r²SCAN run on cubic copper [Fm-3m], Zr_Cu-O_i pair, 108 atoms in the defect-free supercell (remark: not checked against measurements; only an order of magnitude, with no vibrational entropy) finished: base-10 logarithm of the mass-action constant for pair formation at 100 °C (dilute solution, concentrations per host atom) = 16.4, base-10 logarithm of the mass-action constant for pair formation at 400 °C (dilute solution, concentrations per host atom) = 9.5